| Compound | Space group | System | Functional | Result |
|---|---|---|---|---|
| Ga3ZnCo4 | R-3m, No. 166 | - | PBEsol+DMFT | largest long-lived d-shell local moment in the paramagnetic state 0.130 μ_B; max. d-shell μ_inst 1.362 μ_B; quasiparticle mass enhancement factor m*/m_b 1.462 |
| Ga2Co3Fe | P4/mmm, No. 123 | Zn_{Fe} center, 1 in 4 | PBEsol+DMFT | largest long-lived d-shell local moment in the paramagnetic state 2.554 μ_B; max. d-shell μ_inst 2.769 μ_B |